Simulation summary

[vdW-DF3-opt1] Mg2Bi2S4BrCl in Cm: calculated bandgap = 2.23 eV
[rVV10] Lu2S3 in Pnma: volumetric mass density = 7.125 g/cm3, avg. NN distance r_NN = 2.734 Å, lattice parameter a = 10.49 Å, length of lattice vector b = 3.797 Å, unit-cell edge length c = 10.44 Å, average distance from the Lu site to its first coordination shell = 2.759 Å; vs experiment: Lu2S3 (rhombohedral, R-3c): density = 6.26 g/cm³ (298 K)